{"compound": "Al₃FeMo₂", "space_group": "R3̄m, rhombohedral", "method": "r2SCAN", "largest atomic moment [μB]": 2.00, "magnetisation [T]": 0.23, "size of the spin polarisation at Fermi level [%]": 23, "lead of parallel spins over the best other order [meV per magnetic atom]": 20}